First-principles data

tetragonal Sc4BiS3 (I4/mmm), +1% [110] uniaxial strain; MS0; calculated band-gap energy 0.00 eV
In2Te (Cmcm), at 4 GPa; HSE06 hybrid DFT; calculated band-gap energy 0.00 eV
tetragonal Fe2PtAl3 (P4/mmm), +1% [100] uniaxial strain; DFT-LDA; DOS within ~0.2 eV of E_F 0.752 states/eV per atom; spin polarization near the Fermi level -34.81 %; maximum local spin moment 0.257 Bohr magnetons
trigonal Zn6SSe4Te (P3m1); MACE-MPA-0 (machine-learned potential); average volume per atom 24.1 A^3/atom
orthorhombic SiSe2 (Ibam); DSH; optical absorption threshold at 10 per micron 4.843 eV; reflectivity R(λ = 589 nm) 14.39 %; index of refraction at 589 nm 2.222; absorption index k at 589 nm 0.000; index of refraction at 193 nm 3.369; absorption index k at 193 nm 0.971
hexagonal CaAgBi (P63mc), pressure: 2 GPa; HSE06 hybrid DFT; calculated min. direct gap 0.266 eV
orthorhombic TaMoIr2Co4 (Amm2); PBEsol+DMFT; largest local d moment surviving at long times in the paramagnet 0.329 Bohr magnetons; largest unscreened (instantaneous) d-shell local moment 1.772 Bohr magnetons; mass enhancement m*/m 1.517
rhombohedral La2AlInO6 (R-3), with the lattice vectors of La2ScAlO6; r2SCAN meta-GGA; median energy of optical excitations 9.183 eV
trigonal ZrNbCAs (P3m1); PET-MAD-S 1.6 (machine-learned potential); average volume per atom 15.3 A^3/atom
monoclinic Zn2ScAl3O8 (Cm); MACE-MPA-0 (machine-learned potential); average volume per atom 10.6 A^3/atom
CdPb2SnS4 (C2/m); DFT-LDA; average volume per atom 22.9 A^3/atom
hexagonal MnFe6Ge (P-6m2); r2SCAN meta-GGA (remark: doubtful: the cells may differ in a second way, such as a distortion that only some of them made, so their differences needn't come from the stated change); DOS within ~0.2 eV of E_F 0.518 states/eV per atom